Computed values

aqueous cleavage of the Ti-N bond of Ti(OOH)(OH)2-NHTi(OH)3 (a cluster model of titanium nitride in peroxide) by water, 3 further explicit waters, in pure water, hydrolysis | ωB97M-V/C-PCM//B3LYP-D4 (remark: this method missed its lab check; includes the metal's uptake of water; the metal may hold too few waters; forms with a further bridge, which can be much lower, were left out) | G(reactant complex) − G(separated reactants) at 25 °C -15.1 kJ mol⁻¹ | relative free energy of the TS (Ti-O formation, Ti-N cleavage and H transfer, separated reactants = 0, 25 °C) 0.8 kJ mol⁻¹ | Gibbs free energy of the product complex relative to the separated reactants at 25 °C -80.1 kJ mol⁻¹
aqueous cleavage of the B-O bond of B(OH)2-OSi(OH)3 (a cluster model of borosilicate glass) by HF2⁻ with NH4⁺, 3 further explicit waters, etchant at 1 mol/L, its parts already together, associative path | ωB97M-V/SMD//B3LYP-D4 (remark: this method missed its lab check) | G(reactant complex) − G(separated reactants) at 25 °C 20.2 kJ mol⁻¹ | free energy of the B–F bond-forming transition state TS1 relative to the isolated reactants at 25 °C 39.7 kJ mol⁻¹ | free energy of intermediate 1 (adduct) at 25 °C with respect to the separated reactants 16.6 kJ mol⁻¹ | G(TS2, 2 H transfers) − G(separated reactants) at 25 °C 28.3 kJ mol⁻¹ | relative Gibbs energy of the adduct INT2 (25 °C, separated reactants as zero) 22.7 kJ mol⁻¹ | Gibbs free energy of TS3 (B-O bond cleavage) relative to the separated reactants at 25 °C 38.5 kJ mol⁻¹
attack of HF in water that breaks the Si-Si bond of SiH(GeH$_3$)(SiH$_3$)-SiH$_3$ (a model cluster for SiGe), 3 further explicit waters, etchant at 1 mol/L, associative path | LC-ωPBE-D3(BJ)/SMD//B3LYP-D4 (remark: this method missed its lab check) | G(reactant complex) − G(separated reactants) at 25 °C 28.6 kJ mol⁻¹ | Gibbs free energy of the intermediate (adduct) relative to the separated reactants at 25 °C 90.6 kJ mol⁻¹ | free-energy change at 25 °C on going from the separated reactants to the second transition state (in which Si–Si breaks and H is transferred) 134.1 kJ mol⁻¹ | Gibbs free energy of the product complex relative to the separated reactants at 25 °C -24.7 kJ mol⁻¹
aqueous etching reaction in which HF acts with ethanoic acid to split the Si–N bond of Si(NHSiH$_3$)$_3$-NH$_2$ (a model cluster for Si3N4), 3 further explicit waters, etchant at 1 mol/L, its parts already together, associative path | PBE0-D3(BJ)/SMD//B3LYP-D4 (remark: this method missed its lab check) | G(reactant complex) − G(separated reactants) at 25 °C -17.5 kJ mol⁻¹ | free energy of the Si–F bond-forming transition state TS1 relative to the isolated reactants at 25 °C 11.6 kJ mol⁻¹ | Gibbs free energy of the intermediate (adduct) relative to the separated reactants at 25 °C -40.7 kJ mol⁻¹ | ΔG‡(TS2) with respect to the separated reactants for Si–N bond scission at 25 °C -10.4 kJ mol⁻¹ | Gibbs free energy of the product complex relative to the separated reactants at 25 °C -70.2 kJ mol⁻¹
Ge-O bond breaking by OH⁻(aq) in GeO$_2$ modeled as a Ge(OH)$_2$F-OGe(OH)$_3$ cluster, 3 further explicit waters, etchant at 1 mol/L, associative path | LC-ωPBE-D3(BJ)/SMD//B3LYP-D4 (remark: this method missed its lab check) | G(reactant complex) − G(separated reactants) at 25 °C -25.7 kJ mol⁻¹ | relative Gibbs energy of TS1 (Ge-O bond forming and H transfer, 25 °C, separated reactants taken as zero) -8.0 kJ mol⁻¹ | Gibbs free energy of the intermediate (adduct) relative to the separated reactants at 25 °C -61.2 kJ mol⁻¹ | ΔG‡(TS2) with respect to the separated reactants for Ge–O bond scission at 25 °C -3.0 kJ mol⁻¹ | Gibbs free energy of the product complex relative to the separated reactants at 25 °C -58.0 kJ mol⁻¹
SiH$_3$–NHSiH$_3$ + HF reaction in water (Si–N cleavage, cluster model of H-rich nitride or polysilazane), 3 further explicit waters, etchant at 1 mol/L, associative path | ωB97M-V/SMD//B3LYP-D4 (remark: this method missed its lab check) | G(reactant complex) − G(separated reactants) at 25 °C 31.2 kJ mol⁻¹ | free energy of the Si–F bond-forming transition state TS1 relative to the isolated reactants at 25 °C 58.2 kJ mol⁻¹ | Gibbs free energy of the intermediate (adduct) relative to the separated reactants at 25 °C -18.3 kJ mol⁻¹ | ΔG‡(TS2) with respect to the separated reactants for Si–N bond scission at 25 °C -4.9 kJ mol⁻¹ | Gibbs free energy of the product complex relative to the separated reactants at 25 °C -15.8 kJ mol⁻¹
Si–N scission of a water-solvated silicon nitride cluster (Si(NH$_2$)$_3$-NH$_2$) by H$_3$PO$_4$ in combination with the H$_3$O⁺ cation, 3 further explicit waters, etchant at 1 mol/L, its parts already together, associative path | ωB97M-V/SMD//B3LYP-D4 (remark: this method missed its lab check) | G(reactant complex) − G(separated reactants) at 25 °C -51.9 kJ mol⁻¹ | free energy of the Si–O bond-forming transition state TS1 relative to the isolated reactants at 25 °C -40.3 kJ mol⁻¹ | free energy of intermediate 1 (adduct) at 25 °C with respect to the separated reactants -69.1 kJ mol⁻¹ | relative Gibbs energy of the adduct INT2 (25 °C, separated reactants as zero) -57.5 kJ mol⁻¹ | G(TS2, 4 H transfers) − G(separated reactants) at 25 °C -49.9 kJ mol⁻¹ | relative Gibbs energy of intermediate 3 (adduct, 25 °C, separated reactants = 0) -131.7 kJ mol⁻¹
the aqueous cleavage of the Si-F bond of Si(OSiH3)3-F (a cluster model of fluorinated SiO2) by water (helped by NH4⁺), 3 further explicit waters, etchant at 1 mol/L, associative path | PBE0-D3(BJ)/SMD//B3LYP-D4 (remark: this method missed its lab check) | G(reactant complex) − G(separated reactants) at 25 °C 35.6 kJ mol⁻¹ | free energy of the Si–O bond-forming transition state TS1 relative to the isolated reactants at 25 °C 60.0 kJ mol⁻¹ | free energy of intermediate 1 (adduct) at 25 °C with respect to the separated reactants 47.6 kJ mol⁻¹ | relative Gibbs energy of the adduct INT2 (25 °C, separated reactants as zero) 65.7 kJ mol⁻¹ | Gibbs free energy of TS3 (Si-F bond cleavage) relative to the separated reactants at 25 °C 83.7 kJ mol⁻¹ | Gibbs free energy of the product complex relative to the separated reactants at 25 °C 35.9 kJ mol⁻¹
aqueous cleavage of the Si-O bond of Si(OH)2-O in the ring Si(OH)2O(Si(OH)2O)2 (a cluster model of strained SiO2) by HF2⁻, 3 further explicit waters, etchant at 1 mol/L, associative path | ωB97M-V/SMD//B3LYP-D4 (remark: this method missed its lab check) | G(reactant complex) − G(separated reactants) at 25 °C -19.3 kJ mol⁻¹ | free energy of the Si–F bond-forming transition state TS1 relative to the isolated reactants at 25 °C 29.2 kJ mol⁻¹ | Gibbs free energy of the intermediate (adduct) relative to the separated reactants at 25 °C 19.8 kJ mol⁻¹ | ΔG$_{TS2}$ (Si-O breaking + H transfer, T = 25 °C, relative to the free reactants) 25.9 kJ mol⁻¹ | Gibbs free energy of the product complex relative to the separated reactants at 25 °C -7.9 kJ mol⁻¹
the aqueous cleavage of the Si-O bond of Si(OH)3-OSi(OH)3 (a cluster model of SiO2) by acid hydrolysis with H3O⁺, 4 further explicit waters, etchant at 1 mol/L, associative path | LC-ωPBE-D3(BJ)/SMD//B3LYP-D4 (remark: this method missed its lab check; probably too high, as the hydronium must stay beside the bond) | G(reactant complex) − G(separated reactants) at 25 °C 12.6 kJ mol⁻¹ | free energy of the Si–O bond-forming transition state TS1 relative to the isolated reactants at 25 °C 70.2 kJ mol⁻¹ | free energy of intermediate 1 (adduct) at 25 °C with respect to the separated reactants 62.0 kJ mol⁻¹ | relative Gibbs energy of the adduct INT2 (25 °C, separated reactants as zero) 73.2 kJ mol⁻¹ | relative Gibbs energy of intermediate 3 (adduct, 25 °C, separated reactants = 0) 82.8 kJ mol⁻¹ | ΔG‡ of TS4 (Si–O bond scission) measured from the separated reactants at 25 °C 85.5 kJ mol⁻¹
aqueous cleavage of the Si-Si bond of SiH-Si across the dimer of a nine-atom cage cut from Si(100) and capped with H (a cluster model of silicon) by HF, 3 further explicit waters, etchant at 1 mol/L, direct path with no adduct | PBE0-D3(BJ)/SMD//B3LYP-D4 (remark: this method missed its lab check) | G(reactant complex) − G(separated reactants) at 25 °C 25.4 kJ mol⁻¹ | relative Gibbs energy ΔG of the intermediate (bond cleaved, incoming group bound to the central atom, 25 °C, separated reactants as zero) 93.6 kJ mol⁻¹ | Gibbs free energy of the product complex relative to the separated reactants at 25 °C -13.5 kJ mol⁻¹
Sc–N bond cleavage in Sc(OH)$_2$(H$_2$O)-NHSc(OH)$_2$(H$_2$O) (a cluster model of ScN) by F⁻ in aqueous solution, 3 further explicit waters, etchant at 1 mol/L, a path on which the metal first binds the new group | r²SCAN-D4/SMD//B3LYP-D4 (remark: this method missed its lab check; includes the metal's uptake of water; the metal may hold too few waters; forms with a further bridge, which can be much lower, were left out) | G(reactant complex) − G(separated reactants) at 25 °C -36.1 kJ mol⁻¹ | free energy of the Sc–F bond-forming transition state TS1 relative to the isolated reactants at 25 °C -17.5 kJ mol⁻¹ | Gibbs free energy of the intermediate (bond intact, new non-water ligand on the metal) relative to the separated reactants at 25 °C -76.1 kJ mol⁻¹ | ΔG$_{TS2}$ (Sc-N breaking + H transfer, T = 25 °C, relative to the free reactants) -39.5 kJ mol⁻¹ | Gibbs free energy of the product complex relative to the separated reactants at 25 °C -117.3 kJ mol⁻¹